Calculated properties

When CHOH adsorbed on O-precovered Ru(0001) with 9.8 O atoms per nm² (1.02 nm² cell) is calculated with rev-vdW-DF2, the net Bader charge of the adsorbate is 0.17 e, the adsorbate-induced work function change is -0.35 eV and the highest-frequency harmonic mode of the adsorbate is 2965 cm^-1.
We ran rev-vdW-DF2 on OH coadsorbed with acac on Rh(111) (acac preadsorbed at 1.3 nm⁻²) (1.57 nm² cell, acac: acetylacetonate) and found that its net Bader charge of the adsorbate is -0.41 e, its adsorbate-induced work function change is 0.01 eV and its highest-frequency harmonic mode of the adsorbate is 3400 cm^-1.